DFT results

At the r2SCAN with spin–orbit coupling level, C20H12Cl4N2 in P21/c shows a hole-band spin splitting of 0.00 meV, a linear spin-splitting coefficient for holes of 0.00 eV Å, a conduction band spin-splitting energy of 0.00 meV and a k-linear conduction-band spin-splitting coefficient of 0.00 eV Å. At the r2SCAN with spin–orbit coupling level, Cs2PtTe2 in Immm shows a hole-band spin splitting of 0.00 meV, a linear spin-splitting coefficient for holes of 0.00 eV Å, a conduction band spin-splitting energy of 0.00 meV and a k-linear conduction-band spin-splitting coefficient of 0.00 eV Å. At the r2SCAN with spin–orbit coupling level, Ag2Br2Cl3Cs3 in I4/mmm shows a hole-band spin splitting of 0.00 meV, a linear spin-splitting coefficient for holes of 0.00 eV Å, a conduction band spin-splitting energy of 0.00 meV and a k-linear conduction-band spin-splitting coefficient of 0.00 eV Å. According to r2SCAN with spin–orbit coupling, YHS in P-6m2 has a hole-band spin splitting of 0.00 meV and a conduction band spin-splitting energy of 0.00 meV. According to r2SCAN with spin–orbit coupling, Al2BrITe2 in Cm has a hole-band spin splitting of 14 meV, a linear spin-splitting coefficient for holes of 0.33 eV Å and a conduction band spin-splitting energy of 0.00 meV. According to r2SCAN with spin–orbit coupling, C26H30N8NiS4 in P-1 has a hole-band spin splitting of 0.00 meV, a linear spin-splitting coefficient for holes of 0.00 eV Å, a conduction band spin-splitting energy of 0.00 meV and a k-linear conduction-band spin-splitting coefficient of 0.00 eV Å. At the r2SCAN with spin–orbit coupling level, CaPb2(BO3)2 in C2/m shows a hole-band spin splitting of 0.00 meV, a linear spin-splitting coefficient for holes of 0.00 eV Å, a conduction band spin-splitting energy of 0.00 meV and a k-linear conduction-band spin-splitting coefficient of 0.00 eV Å. According to r2SCAN with spin–orbit coupling, bromophenylboronic acid in P-1 has a hole-band spin splitting of 0.00 meV, a linear spin-splitting coefficient for holes of 0.00 eV Å, a conduction band spin-splitting energy of 0.00 meV and a k-linear conduction-band spin-splitting coefficient of 0.00 eV Å. At the r2SCAN with spin–orbit coupling level, Cs2LiAsBr6 in Fm-3m shows a hole-band spin splitting of 0.00 meV, a linear spin-splitting coefficient for holes of 0.00 eV Å, a conduction band spin-splitting energy of 0.00 meV and a k-linear conduction-band spin-splitting coefficient of 0.00 eV Å. At the r2SCAN with spin–orbit coupling level, Cd3Cl2O6Te2 in C2/m shows a hole-band spin splitting of 0.00 meV, a linear spin-splitting coefficient for holes of 0.00 eV Å, a conduction band spin-splitting energy of 0.00 meV and a k-linear conduction-band spin-splitting coefficient of 0.00 eV Å. According to r2SCAN with spin–orbit coupling, C7H3N3O4 in Pbcn has a hole-band spin splitting of 0.00 meV, a linear spin-splitting coefficient for holes of 0.00 eV Å, a conduction band spin-splitting energy of 0.00 meV and a k-linear conduction-band spin-splitting coefficient of 0.00 eV Å. According to r2SCAN with spin–orbit coupling, Cl8LaPb2Rb in Pmmm has a hole-band spin splitting of 0.00 meV, a linear spin-splitting coefficient for holes of 0.00 eV Å, a conduction band spin-splitting energy of 0.00 meV and a k-linear conduction-band spin-splitting coefficient of 0.00 eV Å. According to r2SCAN with spin–orbit coupling, Li2ReH9 in Cm has a hole-band spin splitting of 33 meV, a linear spin-splitting coefficient for holes of 0.29 eV Å, a conduction band spin-splitting energy of 26 meV and a k-linear conduction-band spin-splitting coefficient of 0.17 eV Å. At the r2SCAN with spin–orbit coupling level, I2SeTe in Cm shows a hole-band spin splitting of 270 meV, a conduction band spin-splitting energy of 160 meV and a k-linear conduction-band spin-splitting coefficient of 2.0 eV Å. According to r2SCAN with spin–orbit coupling, C11H12O5 in P-1 has a hole-band spin splitting of 0.00 meV, a linear spin-splitting coefficient for holes of 0.00 eV Å, a conduction band spin-splitting energy of 0.00 meV and a k-linear conduction-band spin-splitting coefficient of 0.00 eV Å. According to r2SCAN with spin–orbit coupling, AlAsIn2Se3 in Cm has a hole-band spin splitting of 1 meV, a conduction band spin-splitting energy of 0.00 meV and a k-linear conduction-band spin-splitting coefficient of 0.14 eV Å.